Simulation summary

Formula; Space group; Method; Remark; Result
Nb2PdSi2; P4/mbm, No. 127; r2SCAN+SOC; doubtful: it includes the strain energy of another functional's geometry; formation energy per atom -0.62 eV/atom
Sb6STe8; Cm, No. 8; rVV10; -; B_0 34 GPa